Calculated properties

Task: estimate the rev-vdW-DF2 result for the CH2CCH2/Pt(111) adsorption system (remark: this method missed its lab check).
Answer: Ead (negative = bound) -2.42 eV and E_f (vs. CH4(g), H2(g)) 2.29 eV

Task: estimate the r2SCAN+rVV10 result for BuNH2 adsorbed on TiN(111), with a full layer of NH in the places of the next N (coverage 1.08 × 10¹⁴ cm⁻², molecular state) (remark: not checked against measurements; an idealized termination).
Answer: energy of adsorption, negative when adsorption is favorable -0.57 eV

Q: What does RPA+rSE@PBEsol//r2SCAN+rVV10 give for BCl3 adsorbed on hydroxylated monoclinic HfO2(-111), with 2.3 terminal OH and 2.3 bridging OH per nm² (coverage 0.76 per nm², intact) (remark: not checked against measurements; a bond of the surface opens)?
A: The energy of adsorption, negative when adsorption is favorable is -2.27 eV.

Q: What does r2SCAN+rVV10//rev-vdW-DF2 give for CH3N(CH3)CH2C(CH3)O on Ni/Si-terminated NiSi(111) (remark: the same calculation in rev-vdW-DF2 missed its lab check)?
A: The Ead (negative = bound) is -3.17 eV and the E_f (vs. CH4(g), H2O(g), NH3(g), H2(g)) is 2.94 eV.

Task: estimate the rev-vdW-DF2//r2SCAN+rVV10 result for Al(iBu)3 adsorbed on α-cristobalite SiO2(101) with 4.9 single silanols per nm² (coverage 0.61 × 10¹⁴ cm⁻², molecular state) (remark: the same calculation in r2SCAN+rVV10 missed its lab check).
Answer: energy of adsorption, negative when adsorption is favorable -1.25 eV

Task: estimate the CCSD(T)-corrected RPA+rSE//r2SCAN+rVV10 result for HCl adsorbed on Si(111), with one F on each top Si atom (coverage 0.87 per nm², intact) (remark: not checked against measurements; an idealized termination).
Answer: energy of adsorption, negative when adsorption is favorable -0.10 eV

Q: What does r2SCAN+rVV10 give for Si(nPr)Cl3 adsorbed on bare Ru(0001) (coverage 0.99 × 10¹⁴ cm⁻², molecular state) (remark: this method missed its lab check; at best metastable, as a reacted form is lower in r2SCAN+rVV10)?
A: The energy of adsorption, negative when adsorption is favorable is -1.11 eV.

Task: estimate the r2SCAN+rVV10//rev-vdW-DF2 result for cyclo-CH2CH2CH2CH2CH2_ads at the Ir(111) surface (remark: the same calculation in rev-vdW-DF2 missed its lab check).
Answer: Ead (negative = bound) -0.81 eV and E_f (vs. CH4(g), H2(g)) 3.12 eV